Compound  Space group  System  Functional  Remark  Lattice strain Δd/d0 of the (110) planes [%]
tetragonal Ga4N2PAs  I-42m  +2% biaxial strain in the (110) plane  r2SCAN  -  -1.008
tetragonal Mo2Co2Ni  I4/mmm  +1.5% biaxial strain in the (110) plane  PBEsol  -  -2.241
α-MoB  -  -3.6% biaxial strain in the (110) plane  LDA  -  2.131
In4SbAs2P  P-42m  -2% biaxial strain in the (110) plane  PBEsol  -  1.605
Si2GeSn  P-4m2  +1% biaxial strain in the (110) plane  r2SCAN  -  -0.766
tetragonal Sc5In2N7  I4/mmm  +1% biaxial strain in the (110) plane  PBE  -  -0.663
tetragonal Ba2SnTiO6  P4/mmm  -0.5% biaxial strain in the (110) plane  PBEsol  -  0.313
chalcopyrite AgAlSe2  I-42d  -1.5% biaxial strain in the (110) plane  PBE  -  1.433
tetragonal CaCoNiAs2  I-4m2  -1% biaxial strain in the (110) plane  PBEsol  -  1.403
tetragonal Mn2Co2N  P4/mmm  +2% biaxial strain in the (110) plane  PBEsol  doubtful  -1.162
CdZn4S5  I-4m2  +1% biaxial strain in the (110) plane  PBE  -  -1.230
tetragonal TiTaRuCo  P4mm  +1% biaxial strain in the (110) plane  PBE  -  -0.930
YInF6  P4/mmm  +0.75% biaxial strain in the (110) plane  r2SCAN  -  -0.747
tetragonal Pb2TiSnO6  I4/m  -0.5% biaxial strain in the (110) plane  LDA  -  0.424
tetragonal Pb2HfNbO6  P4/mmm  +2.4% biaxial strain in the (110) plane  PBEsol  -  -1.436
matlockite-type SmOCl  -  +1.6% biaxial strain in the (110) plane  PBEsol  -  -1.027
LaEuP2O8  I-4m2  -2% biaxial strain in the (110) plane  PBEsol  -  3.042
tetragonal K3Ta2NbO9  P4/mmm  +1% biaxial strain in the (110) plane  PBEsol  -  -0.661
tetragonal Sr3HfTiO7  I4mm  +1% biaxial strain in the (110) plane  r2SCAN  -  -0.669
tetragonal Na3Cl2Br  I4/mmm  +3% biaxial strain in the (110) plane  PBEsol  -  -1.182
SnF2  P41212  +1% biaxial strain in the (110) plane  PBE  -  -0.093
tetragonal MnFePtNi  P4mm  -2.4% biaxial strain in the (110) plane  PBEsol  -  2.659
Pb2ZrSnO6  P4mm  -1% biaxial strain in the (110) plane  PBEsol  -  0.800
tetragonal LaCuOSe  P4/nmm  +2% biaxial strain in the (110) plane  PBE  doubtful  -1.523